First-principles data

* SrPd4Sn4 (I4/m): r2SCAN meta-GGA unscreened plasma energy of the conduction electrons 2.41 eV, minimum principal-axis bare plasma energy ħω_p,min 2.02 eV, lowest volume plasmon energy E_p 10.59 eV, localised surface plasmon Q factor (−ε_1/ε_2) for 633 nm light 0.08, solar absorptance α_s (opaque) 44 %, visible transmittance T_vis at a film thickness of 10 nm 18 %